{"formula": "NbPd3/diamond (110) Schottky contact", "xc": "r2SCAN meta-GGA", "specific interface energy γ_i [J m⁻²]": 4.22}
{"formula": "Ti (0001)/bismite-type Bi2O3 (−101) stack", "xc": "r2SCAN+rVV10", "remark": "the interface didn't stay intact; this method failed its lab check", "work of separation (WoS) [J m⁻²]": 4.82, "work of adhesion (capped at twice the metal surface energy) [J m⁻²]": 4.81, "equilibrium contact angle [°]": 0}
{"formula": "P42/mnm ZnF2(100) on Fm-3m ZrO2(111)", "xc": "r2SCAN+rVV10", "work of interfacial separation [J m⁻²]": 1.35, "shortest film–substrate distance [Å]": 1.92, "interfacial dipole shift [eV]": 0.72}
{"formula": "Lu2O3 (110) (Ia-3)/Gd2O3 (110) (Ia-3) junction", "xc": "r2SCAN+rVV10", "work of interfacial separation [J m⁻²]": 3.13, "shortest film–substrate distance [Å]": 2.17, "interfacial dipole shift [eV]": 0.59}
{"formula": "CuAu (101)/rock salt-type NbN (001) stack", "xc": "r2SCAN+rVV10", "work of separation (WoS) [J m⁻²]": 1.89, "work of adhesion (capped at twice the metal surface energy) [J m⁻²]": 1.89, "equilibrium contact angle [°]": 70, "interface spacing [Å]": 2.44}
{"formula": "amorphous Be0.7Ta0.3O0.88N0.38/4H-SiC interface", "xc": "r2SCAN meta-GGA", "remark": "a learned potential made the glass", "dielectric layer mass density [g cm⁻³]": 5.337, "ε_inf (insulator)": 4.026}
{"formula": "Nb3Ti in contact with amorphous HfO2", "xc": "r2SCAN meta-GGA", "remark": "a learned potential made the glass; this method failed a lab check: effective work function on HfO₂", "EWF [eV]": 3.767}
{"formula": "P-421m BaSe3(001) on Ia-3 In2O3(100)", "xc": "r2SCAN+rVV10 with HSE06 band edges", "VBO (film relative to the substrate) [eV]": 1.58, "CBO (film relative to the substrate) [eV]": 0.83}
{"formula": "amorphous Hf0.7Si0.3O1.71N0.19 on 4H-SiC", "xc": "r2SCAN with hybrid band edges", "remark": "a learned potential made the glass; this method failed a lab check: barrier for electrons", "electron tunneling barrier [eV]": 1.218}
{"formula": "YB2 (11-20) (P6/mmm)/Cu2CdGeSe4 (001) (I-42m) junction", "xc": "r2SCAN+rVV10", "remark": "this method failed a lab check: work of separation", "work of interfacial separation [J m⁻²]": 2.01}
{"formula": "crystalline HfTi in contact with amorphous HfO2", "xc": "r2SCAN meta-GGA", "remark": "a learned potential made the glass; this method failed its lab check", "EWF [eV]": 3.621}
{"formula": "Ta2Ni on InGaAs2(001)", "xc": "r2SCAN with HSE06 band edges", "remark": "this method failed its lab check", "Φ_Bn [eV]": 0.17, "Φ_Bp [eV]": 0.35}
{"formula": "RuAl (110)/Y-terminated aluminium diboride-type YB2 (11−21) stack", "xc": "r2SCAN+rVV10", "work of separation (WoS) [J m⁻²]": 2.48, "work of adhesion (capped at twice the metal surface energy) [J m⁻²]": 2.48, "equilibrium contact angle [°]": 95, "interface spacing [Å]": 1.99}
{"formula": "EuSi2 on Ga2AsSb(001)", "xc": "r2SCAN with HSE06 band edges", "remark": "this method failed a lab check: a barrier's change between two contacts on one III–V crystal; this method failed a lab check: a barrier's change between two nitrides or other such compounds on Si or Ge", "Φ_Bn [eV]": -0.11, "Φ_Bp [eV]": 0.52}
{"formula": "Nb3Pt on diamond(111)", "xc": "r2SCAN with HSE06 band edges", "remark": "this method failed its lab check", "Φ_Bn [eV]": 3.95, "Φ_Bp [eV]": 1.35}
{"formula": "amorphous HfxTi1−xO2 (x = 0.9)/SiGe3 interface", "xc": "dielectric-dependent PBE0", "remark": "a learned potential made the glass; this method failed its lab check", "calculated E_g of the dielectric [eV]": 5.822}
{"formula": "VSi3 in contact with amorphous ZrO2", "xc": "r2SCAN with HSE06 band edges", "remark": "a learned potential made the glass; doubtful", "Φ_Bp [eV]": 3.957}
{"formula": "crystalline Ti3ScN4 in contact with amorphous ZrO2, with 7 interfacial O atoms per nm²", "xc": "r2SCAN meta-GGA", "remark": "a learned potential made the glass", "metal work function after separation from the dielectric [eV]": 5.373}
{"formula": "GdNbO4 (110) (C2/c)/TiNb3O6 (11-20) (R-3)", "xc": "r2SCAN+rVV10 with HSE06 band edges", "remark": "4f levels left out", "VBO (film relative to the substrate) [eV]": -1.74, "CBO (film relative to the substrate) [eV]": 2.10}
{"formula": "Sc3CoC4/H-terminated diamond (111) Schottky contact", "xc": "r2SCAN with HSE06 band edges", "remark": "this method failed its lab check", "Φ_Bn [eV]": 4.80, "Φ_Bp [eV]": 0.50}
{"formula": "YF3 (010) (Pnma)/PbF4 (001) (I4/mmm)", "xc": "r2SCAN+rVV10 with HSE06 band edges", "VBO (film relative to the substrate) [eV]": 1.40, "CBO (film relative to the substrate) [eV]": 7.96}
{"formula": "TlBiS2 (01-12) (R-3m)/ThOSe (001) (P4/nmm)", "xc": "r2SCAN+rVV10 with HSE06 band edges", "VBO (film relative to the substrate) [eV]": 0.71}
{"formula": "Ag (111)/Ga2O3 (01−12) (corundum type) stack", "xc": "r2SCAN+rVV10 with HSE06 band edges", "Φ_Bn [eV]": 1.23}
{"formula": "Co (0001)/HfO2 (110) (polar orthorhombic hafnia type) stack", "xc": "r2SCAN+rVV10 with HSE06 band edges", "Φ_Bn [eV]": 2.85}
{"formula": "GeSe (001) (Pnma)/YScO3 (100) (Pnma) junction", "xc": "r2SCAN+rVV10", "work of interfacial separation [J m⁻²]": 0.54, "shortest film–substrate distance [Å]": 1.93, "interfacial dipole shift [eV]": 0.89}
{"formula": "Zr2Si on GaAs(001)", "xc": "r2SCAN meta-GGA", "specific interface energy γ_i [J m⁻²]": 0.21}
{"formula": "ScSe (100) (Fm-3m) on AlP (100) (F-43m)", "xc": "r2SCAN+rVV10 with HSE06 band edges", "remark": "this method failed a lab check: a barrier's change between two metals on one substrate", "Φ_Bn [eV]": 0.44, "Φ_Bp [eV]": 1.83}
{"formula": "Ba2Nb5O9 (001) (P4/mmm)/KNdTe2 (10-14) (R-3m) junction", "xc": "r2SCAN+rVV10", "remark": "this method failed a lab check: work of separation", "work of interfacial separation [J m⁻²]": 0.79}
{"formula": "TiO2 (100) (P42/mnm)/CuRhO2 (01-12) (R-3m) junction", "xc": "r2SCAN+rVV10", "work of interfacial separation [J m⁻²]": 1.16, "shortest film–substrate distance [Å]": 1.96, "interfacial dipole shift [eV]": 0.96}
{"formula": "Sn in Ru", "xc": "r2SCAN meta-GGA", "SFE change per unit solute content [mJ/m² per at.%]": -42.676, "pure-metal stacking-fault energy [mJ/m²]": 702.062, "lattice volume expansion per solute atom [Å3]": 5.986}
{"formula": "I-42d AgGaTe2(101) on I-42d CdSnAs2(101), fit 2", "xc": "r2SCAN+rVV10", "remark": "this method missed its lab check", "VBO (film relative to the substrate) [eV]": -0.16, "CBO (film relative to the substrate) [eV]": 0.45}
{"formula": "CoSi2/6H-SiC (000-1) Schottky contact", "xc": "r2SCAN meta-GGA", "specific interface energy γ_i [J m⁻²]": 1.64}